First-principles data

Compound  Space group  Case  Functional  Result
ordered In0.25Ga0.75As  I-42m, No. 121  Si(Ga) center (site 2 of 2), 1-in-12 replacement  r2SCAN meta-GGA  a 5.806 Å; c lattice constant 11.49 Å; ⟨dNN⟩ (dopant site, 4-fold coordination) 2.399 Å; relative variation of the volume per atom 0.546 %
ordered Ga0.25Al0.75Sb  Pm, No. 6  -  r2SCAN meta-GGA  a 7.166 Å; unit-cell edge length b 4.351 Å; c lattice constant 7.522 Å
BaAg2SnS2Se2  C2, No. 5  -  r2SCAN meta-GGA  a 10.85 Å; unit-cell edge length b 7.396 Å; c lattice constant 7.005 Å
ZnGa4GeN6  Cm  B substituting for Ga (site 1 of 2), 1 in 12  r2SCAN meta-GGA  a 5.453 Å; unit-cell edge length b 9.445 Å; c lattice constant 5.147 Å; ⟨dNN⟩ (dopant site, 4-fold coordination) 1.682 Å; relative variation of the volume per atom -3.040 %
C15 YCo2  -  Hf(Y) center, 1-in-8 replacement  r2SCAN meta-GGA  a 7.132 Å; ⟨dNN⟩ (dopant site, 16-fold coordination) 2.945 Å; relative variation of the volume per atom -1.751 %
Ti2Rh  I4/mmm, No. 139  Mn(Ti) center, 1-in-18 replacement  r2SCAN meta-GGA  a 3.044 Å; c lattice constant 9.818 Å; ⟨dNN⟩ (dopant site, 14-fold coordination) 2.896 Å; relative variation of the volume per atom -0.299 %
NbW3  P42/mmc  -  r2SCAN meta-GGA  a 5.120 Å; c lattice constant 5.060 Å
In3Al4AsSb6  Cm, No. 8  -  r2SCAN meta-GGA  a 7.683 Å; unit-cell edge length b 4.435 Å; c lattice constant 25.51 Å
MgZn3Sn2O8  Imm2, No. 44  Ga(Zn) center (6-fold site), 1-in-6 replacement  r2SCAN meta-GGA  a 6.065 Å; unit-cell edge length b 6.255 Å; c lattice constant 8.672 Å; ⟨dNN⟩ (dopant site, 6-fold coordination) 2.026 Å; relative variation of the volume per atom 1.080 %
YAlO2S  P4mm, No. 99  Ca(Y) center, doped with 25% calcium  r2SCAN meta-GGA  a 3.644 Å; c lattice constant 5.555 Å; ⟨dNN⟩ (dopant site, 4-fold coordination) 2.319 Å; relative variation of the volume per atom 1.112 %
FeAlSi  I4mm, No. 107  -  r2SCAN meta-GGA  a 3.048 Å; c lattice constant 7.779 Å
ZnSnPAs  I212121  -  r2SCAN meta-GGA  a 5.746 Å; unit-cell edge length b 5.771 Å; c lattice constant 11.54 Å
Pt3In2  P63/mmc, No. 194  Pb(In) center (site 2 of 3), 1-in-16 replacement  r2SCAN meta-GGA  a 5.617 Å; c lattice constant 13.88 Å; ⟨dNN⟩ (dopant site, 6-fold coordination) 2.774 Å; relative variation of the volume per atom 0.514 %
K2HfTaO6  Fm-3m, No. 225  -  r2SCAN meta-GGA  a 8.141 Å
SrIn2Bi  Pmmn, No. 59  -  r2SCAN meta-GGA  a 4.782 Å; unit-cell edge length b 6.755 Å; c lattice constant 7.984 Å; density 6.777 g cm⁻³; mean nearest-neighbour distance 3.209 Å; shortest interatomic contact 3.068 Å
ordered In0.5Ga0.5N  Pm, No. 6  Zn(In) center (site 2 of 3), 1-in-6 replacement  r2SCAN meta-GGA  a 5.784 Å; unit-cell edge length b 3.311 Å; c lattice constant 8.216 Å; ⟨dNN⟩ (dopant site, 4-fold coordination) 2.048 Å; relative variation of the volume per atom -2.350 %